DFT results

We ran HISS on a normal As-As bond close to the interface between Al2O3 and the As-terminated In0.5Ga0.5As(001) surface (1.2 Å beneath the top (001) surface of In0.5Ga0.5As, As-terminated, in contact with Al2O3, interface 1) (remark: one site in one model; the same calculation in HSE06 missed its lab check) and found that its transition level above valence band of In0.5Ga0.5As (+1/0) is 0.07 eV.